Computed values

## amorphous In-Zn oxide (In:Zn = 1:3), O atom (bonded to 4 Zn; 3.97 Å from the defect) at interstitial H (charge +1; as a hydroxyl; nearest metals Zn at 2.2 Å, Zn at 2.3 Å, In at 2.7 Å, In at 2.8 Å and Zn at 2.9 Å)
DFT-r2SCAN results
remark: such values missed their lab check; a learned potential made the glass
¹⁷O quadrupole coupling C_Q (eQV_zz/h): 1.68 MHz
EFG tensor asymmetry: 0.48

## RhAl intermetallic (space group Pm-3m), freestanding [110]-oriented nanowire, 0.98 nm in diameter,, 24 atoms per unit cell, composition Al12Rh12
DFT-r2SCAN results
mean relative bond-length change Δd/d_0 on relaxing the ideal bulk-truncated structure: -1.5 %
greatest width of the nanowire between atomic centres: 8.8 Å

## CCN* → C2* + N* on Rh(111)
r²SCAN+rVV10//rev-vdW-DF2 results
remark: the same calculation in rev-vdW-DF2 missed its lab check; the slab's lower magnetic state isn't used
intrinsic activation energy of the surface step, from the adsorbed reactant: 2.00 eV

## gas-phase reaction AlH2(dmap) → AlH2(CH3NCH2CH(CH3)O) + CH3, dmap: 1-dimethylamino-2-propoxide
PBE0-D3(BJ) results
remark: not checked against measurements
reaction enthalpy Δ_rH at T = 298 K: 310.0 kJ mol⁻¹
ΔS_reaction (T = 298 K, P = 1 bar): 188 J/(mol K)

## magnesium oxide MgO (space group Fm-3m), substitutional S impurity at the O site (S_O), net spin moment: 1 μB for charge +1, 0 μB for charge 0
DD-r²SCAN results
offset ΔQ of the potential energy curve minima for charge states +1 and 0: 1.32 amu^½ Å
largest atomic displacement between the +1 and 0 charge states: 0.13 Å

## splitting of cyclo[CH(SiH3)CHCHCHCH]* into cyclopentadienyl* and SiH3* on C54-type TiSi2(111) with Si termination
harmonic transition-state theory on RPBE//rev-vdW-DF2 results
remark: the surface itself rearranges
log10 of the backward rate constant in site⁻¹ s⁻¹ at 300 °C and unit coverages: 5.5

## Cl/Ge(001)-(2×1), neutral P atom on Ge's site, periodic surface cell, 1.28 nm²
RPBE//r²SCAN+rVV10 results
remark: r2SCAN+rVV10 missed its lab check
segregation energy to the first (top) atomic layer from the 9th (negative = energetically favored): 0.18 eV
E_seg, 9th → 2nd layer (negative if favorable): -0.31 eV
segregation energy from the ninth to the third atomic layer (between the dimer rows), negative if favourable: 0.04 eV
E_seg, 9th → 3rd layer, under a dimer row (negative if favorable): -0.23 eV
ΔE(9→4) between dimer rows, negative when favorable: -0.08 eV
E(layer 4, under a dimer row) − E(layer 9): -0.19 eV

## H-covered (11-20) surface of 4H-SiC, reaction NH2(g) + H* → NH3(g) (abstraction by a radical) at a surface Si atom, periodic surface cell, 1.07 nm²
HSE06-D3(BJ)//r²SCAN+rVV10 results
remark: not checked against measurements
adsorption energy before reaction (negative if bound): -0.20 eV
reaction energy ΔE, separated reactants → separated products: -0.92 eV
ΔE_rxn from the separated reactants to the adsorbed products, prior to desorption: -1.15 eV
desorption energy of the gas-phase product: 0.23 eV

## reaction Ru(PhEt)(chd)(g) → Ru(s) + 5/6 cyclo[C(CHCH2)CHCHCHCHCH](g) + C6H6(g) + 4/3 CH4(g), PhEt: ethylbenzene, chd: 1,3-cyclohexadiene
RPBE//rev-vdW-DF2 results
remark: this method missed its lab check, putting depositions too far uphill
E_elec(products) − E_elec(reactants): -1.69 eV
free energy of reaction, ΔG_r, at 200 °C and a partial pressure of 1 bar for each gas: -3.50 eV
free energy of reaction, ΔG_r, at 300 °C and a partial pressure of 1 bar for each gas: -3.85 eV
free energy of reaction, ΔG_r, at 400 °C and a partial pressure of 1 bar for each gas: -4.19 eV

## SiI3OCH3(ads) on NbSi2(10-12) with Si termination
r²SCAN+rVV10//rev-vdW-DF2 results
remark: the same calculation in rev-vdW-DF2 missed its lab check
E_ads (negative if bound): -0.81 eV
formation energy with gas-phase CH4, H2O, SiH4, HI and H2 molecules as reference: -2.60 eV

## tetragonal HfO2 in P42/nmc with Si on 12.5% of cation sites, dopants filling adjacent cation planes in sequence, normal to c of the polar phase, unstrained Hf28Si4O64 supercell
r²SCAN+rVV10 results
remark: the tetragonal cell is distorted, and is tetragonal only on average
crystal volume per cation-sublattice site: 32.51 Å3

## polar orthorhombic (Pca21) HfO2 with Y on 6.25% of the cation sites, Sc on 6.25% of the cation sites and compensating vacancies on 3.12% of the O sites, stress-free, one quasi-random Hf28Y2Sc2O62 cell, single domain, axis 1 the long one and 3 along the polarization as counted from fluorite
DFT-r2SCAN results
remark: not checked against measurements
C11: 361 GPa
C22: 383 GPa
C33: 393 GPa
C23: 129 GPa
C13: 113 GPa
C12: 141 GPa

## m-ZrO2, substitutional Bi impurity at the Zr site (Bi_Zr), atoms exchanged with reservoirs of the pure elements
r²SCAN with HSE06 band edges results
remark: not checked against measurements
defect formation energy at mid-gap: 8.30 eV
lowest-formation-energy charge state at midgap: -1 e

## gas-phase dissociative ionization e⁻ + SiCl2(OSiMe3) → SiCl2 + OSiMe3⁺ (rearranged) + 2 e⁻
PBE0-D3(BJ)//ωB97X-D3(BJ) results
remark: not checked against measurements
thermochemical threshold E_th(0 K): 9.94 eV

## Si(100)-2×1 with the dangling bond of every dimer atom saturated by one H, etch step (*Si)SiH3 → *SiH + SiH2(g) (SiH2 leaving; once the site has reacted with 2 H2), supercell cross-section 1.18 nm²
r²SCAN+rVV10 results
remark: may include the relief of strain in an etched pit
change in perpendicular dipole moment per cell from the starting surface to the end of the step (positive towards the vacuum, any evolved gas removed): 0.02 e Å

## gaseous Ru(PMe3)⁻, doublet, anion of: (trimethylphosphine)ruthenium
ωB97M-V//ωB97X-D3(BJ) results
remark: spin-contaminated
relative electronic energy of the quartet state (doublet = 0): 0.20 eV